bare non-crystalline InGaZnO4, In atom (bonded to 2 C and N, and to O of the surface) of intact adsorbed (3-dimethylaminopropyl)dimethylindium, coverage 0.86 per nm²; HSE06 ΔSCF on r2SCAN+rVV10 geometries (remark: its lab check passed, but had no case like this; one small patch, and a learned potential made the glass; partly dissociated, with a bond stretched by over 18%; at best metastable, as a reacted form is lower); core-level In 3d5/2 binding-energy shift (relative to the substrate's own line) 0.37 eV